We ran r2SCAN+rVV10 on a Zr atom occupying a Ti lattice site (Zr(Ti)) in orthorhombic TiClI2 (space group Ama2) (substituted fraction x = 1/8) (remark: doubtful: the cells may differ in a second way, such as a distortion that only some of them made, so their differences needn't come from the stated change) and found that its density of states within about 0.4 eV of the Fermi level is 0.378 states/eV per atom, its spin polarisation near the Fermi level is 68.12 % and its largest spin moment on one atom is 1.003 μB.
When a La atom occupying a Nb lattice site (La(Nb)) (7-fold site) in tetragonal Nb5Se4 (space group I4/m) (substituted fraction x = 1/15) is calculated with r2SCAN+SOC, the density of states within about 0.4 eV of the Fermi level is 0.511 states/eV per atom.
We ran HSE06 on trigonal Hf6GeAs2 (space group P31m) and found that its density of states within about 0.4 eV of the Fermi level is 0.292 states/eV per atom.
We ran r2SCAN on a Fe atom occupying a Pd lattice site (Fe(Pd)) (next to 4 Pd, 3 Zn and 4 Zr) in trigonal Zr2Pd4ZnAl (space group P-3m1) (substituted fraction x = 1/16) and found that its density of states within about 0.4 eV of the Fermi level is 0.550 states/eV per atom.
We ran OFR2 on tetragonal PuRu2Si2 (space group I4/mmm) and found that its density of states within about 0.4 eV of the Fermi level is 1.417 states/eV per atom, its spin polarisation near the Fermi level is 61.19 % and its largest spin moment on one atom is 4.950 μB.
When a Sb atom occupying a Si lattice site (Sb(Si)) (9-fold site) in orthorhombic La5Si3O (space group Fmmm) (substituted fraction x = 1/12) is calculated with MS0, the density of states within about 0.4 eV of the Fermi level is 0.766 states/eV per atom.
When Al substituting for Nb (site 3 of 3) in 4H-NbSe2 (space group P-6m2) (1 in 12) is calculated with r2SCAN+D3(BJ), the density of states within about 0.4 eV of the Fermi level is 0.671 states/eV per atom.
When Sr2Cu7AgAs4 (space group Pm) (middle pair) is calculated with PBEsol, the density of states within about 0.4 eV of the Fermi level is 0.249 states/eV per atom and the interaction energy of the pair (negative for attraction) is -0.048 eV.
When tetragonal SrMgPt2Zn (space group I-4m2) is calculated with SCAN+rVV10, the density of states within about 0.4 eV of the Fermi level is 0.337 states/eV per atom.
When monoclinic Y4BiAs2Se (space group P2/m) is calculated with HSE12s, the density of states within about 0.4 eV of the Fermi level is 0.239 states/eV per atom.
We ran r2SCAN on Y3PdAl5 (space group P31m) and found that its density of states within about 0.4 eV of the Fermi level is 0.307 states/eV per atom.
We ran r2SCAN+SOC on a neutral La vacancy (V(La)) in hexagonal LaZnSi (space group P63/mmc) (supercell size: 24 atoms) and found that its density of states within about 0.4 eV of the Fermi level is 0.495 states/eV per atom.
We ran HSE06 on a neutral Al vacancy (V(Al)) (2-fold site) in tetragonal RhAl5 (space group I4/mcm) (supercell size: 48 atoms) and found that its density of states within about 0.4 eV of the Fermi level is 0.293 states/eV per atom.
We ran LDA on a neutral Ag vacancy (next to 4 Ag and 8 Al) in Ag4Al5 (space group C2/m) (27-atom cell) and found that its density of states within about 0.4 eV of the Fermi level is 0.317 states/eV per atom.
We ran PBEsol on the neutral H interstitial (H(i)) in orthorhombic Y2Pt5Cu5 (space group Pmmm) (supercell size: 24 atoms) and found that its density of states within about 0.4 eV of the Fermi level is 0.377 states/eV per atom.
When a neutral Ag-on-Au antisite (next to 3 Ag, 4 Au and 5 Zn) in Au5Ag4Zn4 (space group P-1) (26-atom cell) is calculated with LDA (remark: doubtful), the density of states within about 0.4 eV of the Fermi level is 0.303 states/eV per atom.